| formula | space group | case | functional | remark | result |
|---|---|---|---|---|---|
| monoclinic GeSSe | C2 | C2 ordered phase | PET-MAD-S 1.6 (machine-learned potential) | - | formation energy per atom -0.4 eV per atom |
| tetragonal TiZnCu2S4 | I-42m | - | PET-MAD-S 1.6 (machine-learned potential) | - | K0 82 GPa |
| orthorhombic Ni2FePt | Pmmm | - | PBEsol | not the ground state | formation energy per atom 0.0 eV per atom |
| Sr2HfZrO6 | P4/mcc | - | LDA | - | relative energy vs. I4/m ordering 0.389 meV per atom |
| PtNi3GeSi3 | Pm | - | PBE | - | formation energy per atom -0.5 eV per atom |
| rhombohedral CuAl | R-3m | uniaxial ε_[0001] = +2.4%, ε⊥ = 0 | PW91 | - | min. optical phonon freq. at Γ (imag. as negative) 155.2 cm^-1 |
| HfSi | Cmmm | - | AM05 | without LO-TO splitting | maximum zone-center phonon frequency (no LO-TO splitting) 322 cm^-1 |
| orthorhombic Ag2NiPd | Pmmm | FM ordering | PBE | - | a 2.802 Å; lattice constant b 3.941 Å; c 5.596 Å; volumetric mass density 10.23 g/cc; average nearest-neighbor distance ⟨dNN⟩ 2.746 Å |